Calculated properties

1. HfTa$_{4}$ in C2/m: PBEsol ⟨d$_{NN}$⟩ (Ta site, 14-fold coordination) 3.064 angstrom